Crystal	Space group	Case	Method	Remark	Result
NaPtPS2O2	Ima2	-	HSE06	doubtful: it includes the strain energy of another functional's geometry	energy relative to the composition-weighted average of NaPtPS4 and NaPtPO4 in their I4/mcm forms 17.48 meV/atom
orthorhombic Fr2CuAgTiSe4	C222	-	r2SCAN+D3(BJ)-ATM	-	heat of formation -1.10 eV/atom
MoW2N6	C222	-	BEEF-vdW	-	aggregate shear-wave velocity V_S 2.089 km s⁻¹; Θ_D (elastic) 254.6 K
rhombohedral MgTe	R3m	under biaxial strain of -0.5% in the (0001) plane	PBEsol	-	ΔE vs. the undeformed cell 0.313 meV/atom; mean in-plane stress (negative in compression) -0.301 GPa
orthorhombic K2TiRuO6	Amm2	-	revTPSS	doubtful: it includes the strain energy of another functional's geometry	heat of formation -1.72 eV/atom
ZrIr2Zn	Fm-3m	on the lattice of ZrCu2Zn	LDA	-	electronic DOS in a window of about ±0.2 eV centered on the Fermi energy 0.097 states/eV per atom
GaAlPSb	P-4m2	at 6 GPa	PBEsol	-	mean atomic volume 22.5 Å^3/atom
tetragonal ordered AlP0.8As0.2	I-4m2	-	r2SCAN	-	heat of formation -0.72 eV/atom